DFT results

When the etch step (*Ge)(*GeH)2GeCl + HCl(g) → (*GeH)2GeCl2 + *GeH (HCl breaking the Ge-Ge back bond) on H-Ge(110) surface with each top Ge atom singly terminated (1.36 nm² cell) is calculated with HSE06-D3(BJ)//r²SCAN+rVV10 with a ωB97M-V cluster correction (remark: r2SCAN+rVV10 missed its lab check on barriers), the E_act (adsorbed reactants → TS) is 2.16 eV, the ΔETS vs. isolated reactants is 1.97 eV and the energy barrier for the reverse reaction is 2.04 eV.